Simulation summary

We ran r²SCAN+rVV10 on Sn substituting for Bi in KP2BiSe6 (space group P21) (1 in 4) (remark: doubtful: it includes the strain energy of another functional's geometry) and found that its substitution energy is 0.67 eV.

When a neutral H interstitial defect (H$_{\mathrm{i}}$) in Pt$_7$Ag (space group Fm-3m) (32-atom simulation cell) is calculated with HSE06, the density of states within about 0.4 eV of the Fermi energy is 0.869 states/eV per atom.

We ran LDA on a (100) slab of Pt$_2$AuGa$_2$ (space group P4/mbm) (7.4 Å thick film) and found that its work function Φ is 5.15 eV.

When a Rb-on-K substitution in monoclinic KH3O2 (space group No. 14) (on 1 of 8 sublattice sites) is calculated with r2SCAN, the substitution energy is 0.09 eV.

When C substituting for O (6-fold site) in tetragonal SrHfO3 (space group I4/mcm) (1 in 18) is calculated with r2SCAN, the net spin magnetisation per cell is 2 μ_B and the maximum atom-resolved spin moment is 1.146 μ_B.

We ran PBEsol on a Cd atom occupying a Si lattice site (CdSi) in α-quartz silica (on 1 of 18 sublattice sites) and found that its substitution energy is 10.84 eV.

We ran r2SCAN on a neutral Sb vacancy (VSb) (site 3 of 10) in ordered In$_{0.1}$Al$_{0.9}$Sb (space group P1) (40-atom supercell, referenced to the pure elements) and found that its ΔE$_f$ is 3.64 eV.

When a (110) slab of GaAl$_2$P$_3$ (space group Cmc2$_1$) (7.6 Å thick film) is calculated with optB86b-vdW, the IP is 5.86 eV.

When a (001) slab of Ir$_2$Ni (~12 Å thick ({110} of the parent cubic lattice), outermost Ir replaced by Cu) is calculated with r2SCAN, the work function Φ is 4.38 eV.

When a (10-10) slab of Na$_3$Ba$_3$AsSb$_2$ (space group P-62m) (7.2 Å thick film) is calculated with r2SCAN, the IP is 2.94 eV.

When a neutral Pt self-interstitial (Pt$_{\mathrm{i}}$) in HfPt$_4$Se$_{10}$ (space group P-3m1) (45-atom supercell, referenced to the pure elements) is calculated with optB88-vdW (remark: doubtful: it includes the strain energy of another functional's geometry), the ΔE$_f$ is 1.54 eV.

We ran Hartree-Fock on P substituting for O (site 2 of 3) in KInGe2O6 (space group C2/c) (1 in 24) and found that its net spin magnetisation per cell is 1 μ_B and its maximum atom-resolved spin moment is 0.497 μ_B.